Within PET-OMat-S (machine-learned potential), Ti2NbFe [Cmmm] is found to have a bulk modulus B of 151 GPa.
A Br substitutional on Te ($\mathrm{Br_{Te}}$) (site 10 of 10) in Ge$_{2}$Bi$_{2}$Te$_{5}$ [P1] (1/20 substitution) was studied in r²SCAN (remark: doubtful: it includes the strain energy of another functional's geometry), where its ΔE$_{sub}$ equals -0.49 eV.
Within HSE06, V substituting for Zr in Zr2N2O [Immm] (under +3% of biaxial strain in the (100) plane (on the ordered crystal's own axes), 10% V) is found to have a calculated HOMO-LUMO energy gap ΔE$_{HL}$ of 2.559 eV, a total spin magnetic moment of the cell of 1 Bohr magnetons and a maximum atom-resolved spin moment of 0.734 Bohr magnetons.
Within PBEsol, an Al substitutional on Zn ($\mathrm{Al_{Zn}}$) in Pt$_{2}$CuZn [P4/mmm] (1/8 substitution) (remark: doubtful: the average over energy may be far from the value at the Fermi level itself, and can even change the other way) is found to have a DOS near E$_{F}$ (about ±0.4 eV) of 0.536 states/eV per atom.
V$_{4}$Co$_{2}$Ni$_{3}$ [Fmm2] was studied in PBEsol, where its formation energy per atom equals -0.14 eV atom⁻¹.
Within r²SCAN, ordered Rb$_{0.5}$K$_{0.5}$AgTe(11$\bar{2}$0) [P$\bar{3}$m1] (t$_{film}$ = 9.5 Å) is found to have a specific surface energy of 0.35 J/m^2.
A freestanding sheet of Sb$_{2}$SSeI$_{2}$ [Pm] (1-layer-thick film) was studied in rVV10, where its calculated smallest valence-to-conduction band gap at the same k-point equals 1.680 eV.
A neutral P interstitial ($\mathrm{P_{i}}$) in ZnP$_{2}$O$_{4}$H$_{4}$ [Pmma] (relative to the pure elements, supercell of 44 atoms) was studied in rVV10, where its formation enthalpy equals 1.31 eV.
Within WC, PdAu$_{3}$Cu$_{2}$In$_{3}$ [P$\bar{6}$2m] is found to have a DOS near E$_{F}$ (about ±0.4 eV) of 0.340 states/eV per atom.
A Mo substitutional on Zr ($\mathrm{Mo_{Zr}}$) in orthorhombic strontium zirconate [Pnma] (with 12.5% molybdenum) was studied in AM05, where its calculated width of the largest electronic gap close to E$_{F}$ equals 2.273 eV and its calculated HOMO-LUMO energy gap ΔE$_{HL}$ equals 0.000 eV.
Within r²SCAN, MnPtF$_{6}$(10$\bar{1}$0) [R$\bar{3}$] (t$_{film}$ = 4.5 Å) (remark: not the ground state) is found to have a CBM depth below vacuum of 7.06 eV.
SrRhSn(100) [P4/nmm] (t$_{film}$ = 11.2 Å) was studied in r2SCAN+SOC, where its work function equals 3.09 eV.